Computed values

The (010) surface of GaAlAs2 (Cm) (10.1 Å film) was studied in PBE (remark: doubtful: it includes the strain energy of another functional's geometry), where its surface energy γ equals 0.64 J/m^2.
The point defect V_Se⁰ in a sheet of HfSSe (36-atom cell) was studied in PBE, where its calculated width of the largest electronic gap close to EF equals 1.082 eV and its calculated energy separation between the highest filled and lowest empty states equals 0.000 eV.
Within WC, PtPdGe₂ (Pmc2₁) is found to have a near-Fermi-level density of states (DOS, window half-width ≈ 0.2 eV) of 0.262 states/eV per atom.
The (10-11) surface of SiSn (R-3m) (7.1 Å film, hydrogen-capped) was studied in PBE, where its electron affinity χ equals 3.97 eV.
Within MACE-MPA-0 (machine-learned potential), YTi2S4I (P4/mmm) (remark: doubtful: it relaxed to a cell whose proportions differ from the given one's by over 8%; without LO-TO splitting) is found to have a highest phonon wavenumber at q = 0 (without LO–TO splitting) of 288 1/cm.
GaAlP2 (P3m1) was studied in r²SCAN+D4, where its volume per atom equals 20.2 Å³/atom.
A (0 1 0) slab of wurtzite-derived magnesium germanium nitride (9.9 Å film) was studied in PBEsol, where its average nearest-neighbour interatomic distance equals 1.879 Å, its slab thickness between the outermost nuclei equals 8.573 Å and its minimum nearest-neighbour distance equals 1.748 Å.
A (11-20) slab of LuYPCl (R3m) (5.9 Å film) was studied in PBEsol, where its surface energy γ equals 1.12 J/m^2.
Within LDA, a (11-20) slab of In₄AlP₃Sb₂ (R3m) (8.6 Å film) (remark: doubtful: it includes the strain energy of another functional's geometry) is found to have a surface energy γ of 0.63 J/m^2.
Within PET-OMAD-S (machine-learned potential), a (11-20) slab of HfSiC₂ (P3m1) (5.0 Å film) is found to have a surface energy γ of 1.80 J/m^2.
In2H2Cl3F (Fmmm) was studied in PBEsol, where its volume per atom equals 22.3 Å³/atom.
NaYSeS (Cm) was studied in SevenNet-0 (machine-learned potential), where its volume per atom equals 24.6 Å³/atom.
Within BLYP, the point defect V_Y⁰ in β-yttrium disilicate (C2/m) (33-atom cell, from the pure elements) (remark: doubtful: it includes the strain energy of another functional's geometry) is found to have an E_form of 14.62 eV.
Within PBE, a neutral H interstitial in Ba2ZrTiO6 (P4mm) (30-atom cell, from the pure elements) is found to have an E_form of 1.31 eV.
A neutral W vacancy in TaNbW2Se8 (P-6m2) (36-atom cell) was studied in PBE+D3(BJ), where its near-Fermi-level density of states (DOS, window half-width ≈ 0.4 eV) equals 0.612 states/eV per atom.
Within PBE+D3(BJ), the point defect Sn_Sb in InGaAsSb (P3m1) (under +0.5% of biaxial strain in the (0001) plane (on the ordered crystal's own axes), 25% Sn) is found to have a near-Fermi-level density of states (DOS, window half-width ≈ 0.4 eV) of 0.190 states/eV per atom.
The point defect S_I in SbSeI (antimony selenoiodide) (Pnma) (1 in 8) was studied in PBE+D3(BJ), where its a-axis length equals 8.626 Å, its lattice parameter b equals 4.064 Å, its cell length c equals 10.37 Å, its average of the 2 shortest interatomic distances from the doping site equals 2.572 Å and its relative variation of the volume per atom equals -1.349 %.
Within r2SCAN, Y4Hf2TiSnO14 (C2/m) is found to have a ρ of 6.610 g/cm^3, an average nearest-neighbour interatomic distance of 2.075 Å, an a-axis length of 12.65 Å, a lattice parameter b of 7.322 Å, a cell length c of 7.314 Å and a lattice parameter β (conventional cell) of 125.1 deg.
A (1 1 1) slab of L12 Pt₃Cd (11.5 Å film) was studied in vdW-DF-C09, where its work function φ equals 5.07 eV.
The (001) surface of MoP4 (C2/c) (11.0 Å film) was studied in PBE, where its surface energy γ equals 0.95 J/m^2.
C₃Si₃N₈ (Pm) was studied in HSE06@PBE, where its calculated band gap equals 3.74 eV.
Within PBEsol, Ni substituting for Co in Fe7Co (Im-3m) (1 in 4) is found to have a near-Fermi-level density of states (DOS, window half-width ≈ 0.4 eV) of 0.878 states/eV per atom, a spin polarization near EF of 10.81 %, a cell spin magnetic moment of 70.56 μB and a maximum site-projected spin moment of 2.372 μB.
Al₂B₂N₂AsP (Pmm2) was studied in PBE+D3(BJ), where its AlBNAs–AlBNP mixing energy (P-6m2 endmembers as reference) equals -4.494 meV atom⁻¹.
ZrTiS₄ (P2₁/m) was studied in r2SCAN (remark: doubtful: it includes the strain energy of another functional's geometry), where its formation energy equals -1.54 eV per atom.